Computed values

DFT-LDA predicts that TiZrSi₄ [Amm2, No. 38] has a near-Fermi-level density of states (DOS, window half-width ≈ 0.4 eV) of 0.285 states/eV per atom. r2SCAN meta-GGA predicts that Ga substituting for Si (next to 4 Mo, 5 Si and 1 W) in WMo2Si6 [C222] (1 in 24) has a substitutional energy of 0.1 eV. DFT-LDA predicts that the Pt₂GeSi(010) surface [P2₁/m, No. 11] (7.3 Å film) has a near-Fermi-level density of states (DOS, window half-width ≈ 0.2 eV) of 0.389 states/eV per atom. DFT (PBEsol) gives the fcc nickel(001) surface (8.8 Å film) (remark: doubtful: it includes the strain energy of another functional's geometry) a surface energy γ of 2.6 J/m2. Experimentally, Ni (Fm-3m) has a mean surface energy of 1.86 J/m² (in ultra high vacuum or helium). r2SCAN meta-GGA predicts that the AlGaSbAs(112̄0) surface [R3m, No. 160] (8.3 Å film) has a surface energy γ of 0.6 J/m2. HSE06@PBE predicts that the AlInAsP(112̄0) surface [P3m1, No. 156] (8.2 Å film) has an E_vac − E_CBM of 3.5 eV. MACE-MPA-0 (machine-learned potential) predicts that the Ni₃Fe₄(110) surface [C2/m, No. 12] (11.8 Å film) has a surface energy γ of 2.3 J/m2. SevenNet-l3i5+D3(BJ) (machine-learned potential) gives a sheet of In2SeS [Cm] (1 layer) a cleavage energy Ecl of 0.3 J/m2. DFT-LDA predicts that the L12 Ni₃Mn(111) surface [Pm3̄m, No. 221] (4.1 Å film) has a near-Fermi-level density of states (DOS, window half-width ≈ 0.2 eV) of 1.199 states/eV per atom, a spin polarization near EF of -64.62 % and a largest on-site spin moment of 3.940 μ_B. SevenNet-l3i5 (machine-learned potential) predicts that Ba2SnPbO6 [I4/m] has a volume of 16 Å³ per atom. r2SCAN meta-GGA gives Ga_Si (next to 4 Ge, 5 Ni and 1 Pt) in Ni₂Pt₂GeSi₃ [P4mm, No. 99] (under -2% of biaxial strain in the (001) plane, 1 in 12) a near-Fermi-level density of states (DOS, window half-width ≈ 0.4 eV) of 0.226 states/eV per atom. PBE+D3(BJ) gives Vac_Te[0] (site 1 of 4) in In₂TeSe [P1, No. 1] (32-atom cell) a mean outward NN displacement Δr around the defect of -0.019 Å and a max. displacement of host atoms of 0.938 Å. r2SCAN meta-GGA predicts that the Al₂In₂N₃P(010) surface [Cm, No. 8] (8.8 Å film) has an E_vac − E_CBM of 4.3 eV. DFT (PBEsol) gives the Ge₅Si₂C(112̄0) surface [P3m1, No. 156] (3.8 Å film) a mean distance to the closest neighbouring atom of 2.190 Å, a distance between the top and bottom atomic planes of the slab of 2.813 Å and a minimum interatomic distance of 1.833 Å. DFT (PBE) gives InTi₄C₂Sb [P6̄m2, No. 187] a volume of 15 Å³ per atom. PBE+D3 gives a neutral O interstitial in MgZn3O4 [Pm] (32-atom cell, from the pure elements) (remark: doubtful: it includes the strain energy of another functional's geometry) an E_f of 1.5 eV. PBE+D3(BJ) predicts that a sheet of MnZnPCl [R3m] (1 layer) (remark: not the ground state) has a mean distance to the closest neighbouring atom of 2.357 Å, a geometric thickness (center to center of the outermost atoms) of 3.464 Å and a lattice parameter along the a axis of 3.956 Å. DFT-LDA gives the (010) surface of InGa4AlN6 [Cm] (4.9 Å film) an ionization potential (IP) of 5.9 eV. DFT-LDA predicts that a (112̄0) surface slab of tantalum mononitride (about 10 Å thick, with W for the outermost Ta) has a work function of 5.0 eV. PET-OMAD-S (machine-learned potential) predicts that MoTi₂Hf₃N₆ [Pm, No. 6] has a polycrystalline shear modulus in the Voigt-Reuss-Hill approximation of 132.1 GPa, a Young's modulus (Voigt–Reuss–Hill average) of 339.8 GPa and a Poisson's ratio (Hill) of 0.286. WC gives the (110) surface of Ag4WO4 [I4/mmm] (9.9 Å film) (remark: doubtful: it includes the strain energy of another functional's geometry) a surface energy γ of 0.4 J/m2. MS2 predicts that Cl_Se in antifluorite lithium selenide [Fm3̄m, No. 225] (1 in 16) (remark: doubtful: it includes the strain energy of another functional's geometry) has a substitutional energy of 1.5 eV. PET-OMAD-S+D3(BJ) (machine-learned potential) gives Sn₄S₆TeSe [R3m, No. 160] a polycrystalline shear modulus in the Voigt-Reuss-Hill approximation of 26.97 GPa, a Young's modulus (Voigt–Reuss–Hill average) of 66.45 GPa, a highest Γ-point phonon frequency of the simulation cell of 306.0 1/cm, an energy relative to the composition-weighted average of Sn₂S₃Se and Sn₂S₃Te in their R3̄m forms of 1.887 meV atom⁻¹, a Poisson's ratio (Hill) of 0.232 and a speed of sound (longitudinal, polycrystalline) of 3.841 km/s. DFT (PBEsol) gives Cu_Zn in ZnCdAsI [R3m, No. 160] (1 in 7) a lattice parameter along the a axis of 4.385 Å, a c of 21.48 Å, a mean distance between the dopant and the closest atom of 2.306 Å and a relative change in volume per atom of -1.372 %. DFT-LDA gives Bi_Si in SnSiO₄ [Cmmm, No. 65] (under +1.5% of biaxial strain in the (001) plane ({001} on the underlying tetragonal axes), 1 in 4) (remark: doubtful) a total magnetic moment per cell of 0.230 μ_B and a largest on-site spin moment of 0.047 μ_B. HSE06@PBE predicts that the zirconium dioxide(100) surface [P4₂/nmc, No. 137] (3.6 Å film) has a calculated smallest direct gap of 5.522 eV. Measurements on ZrO2 (tetragonal, P42/nmc) find a smallest direct gap of 5.87 eV (film, nanostructure, 5 nm layers in Al2O3 nanolaminate, Al2O3 absorption subtracted, optical transmission and reflection). MS2 predicts that Vac_C[0] in PdK₂C₂ [P3̄m1, No. 164] (30-atom cell) has a total magnetic moment per cell of 2 μ_B and a largest on-site spin moment of 0.436 μ_B. DFT-LDA predicts that Ge_Bi (site 2 of 3) in Bi₇Sb [R3m, No. 160] (7.14% Ge) has a calculated energy gap between occupied and unoccupied states of 0.000 eV. rev-vdW-DF2 gives Nbᵢ[0] in NbTaPdS₆ [Cm, No. 8] (27-atom cell) a near-Fermi-level density of states (DOS, window half-width ≈ 0.4 eV) of 0.309 states/eV per atom. PBE0@PBE gives the Al₂BN₃(100) surface [Cmc2₁, No. 36] (8.9 Å film) an ionization potential (IP) of 6.1 eV. PBE+D3(BJ) predicts that a 2D sheet of O1-nickel dioxide (2 layers) has a mean distance to the closest neighbouring atom of 1.880 Å, a geometric thickness (center to center of the outermost atoms) of 6.349 Å and a mean interlayer spacing ⟨d⟩ of 4.455 Å. DFT (PBEsol) predicts that InBP₂ [R3m, No. 160] (remark: doubtful) has a near-Fermi-level density of states (DOS, window half-width ≈ 0.2 eV) of 0.072 states/eV per atom.